oxygen vacancy near the a-Al₂O₃/a-InGa₃Zn₂O₈ interface (6.5 Å from interface 2 in a-InGa₃Zn₂O₈, coordinated by 1 Ga, 2 In and 1 Zn, EF at the a-InGa₃Zn₂O₈ VBM, chemical potential referenced to O₂ molecules) was studied in HISS (remark: one site in one model; a nearby site is lower; a lower state of another sort isn't counted; not converged with the cell's size; a lower structure may be missing; not checked against measurements), where its defect formation energy in charge state +2 equals -2.18 eV.

Within DFT-r2SCAN, substitutional F at the O site in low-density amorphous InGaZnO₄ (ρ = 5.53 g/cm³) (½F₂ and ½O₂ reservoirs, electron chemical potential at the CBM, O site with Ga/Zn/In bonds of 1.86/1.96/2.11 Å in the defect-free cell) (remark: a learned potential made the glass; not checked against measurements; one site in one model; in a larger cell the conduction band may take its electrons; includes a lasting rearrangement of the glass) is found to have a formation energy in charge state -1 of -0.29 eV.

The reaction Al(acac)2* + F* → Al vacancy + AlF(acac)2(g) at a top Al atom (originally bonded to 3 O and 3 F) on fluorinated α-Al₂O₃ (0001) surface with an F coverage of 15.3 nm⁻² (cell area 1.37 nm²) was studied in ωB97M-V//r2SCAN+rVV10 (remark: not checked against measurements; a state may be metastable), where its desorption energy of the volatile etch product equals 2.14 eV.

The Al_{Si}–Hᵢ pair in α-quartz silicon(IV) oxide (P3₂21) (charge -1, spin 1/2, about C1 symmetry, nucleus: O with 2 Si at 1.60 to 1.61 Å, 2.34 Å from the atom with the most spin) was studied in r2SCAN on HSE06 geometries (remark: this charge is never the stable one), where its ¹⁷O quadrupole coupling constant equals -5.35 MHz and its local spin population from Voronoi analysis equals 0.026 electrons.